First-principles data

With r²SCANh, we obtain for In2AlP3 (Imm2, No. 44) (remark: without LO-TO splitting) a maximum zone-center phonon frequency (no LO-TO splitting) of 426 cm⁻¹.
With r2SCAN, we obtain for the (011) surface of Zr3GaC (Cmcm) a surface energy γ of 1.85 J/m².